When Ag1 Pd2 W1 (P4/mmm) is calculated with HSE, the calculated bandgap energy is 0.00 eV.
We ran GW (G0W0 from r2SCAN) on Al2ZrO5 (Cmcm) and found that its calculated bandgap energy is 7.16 eV.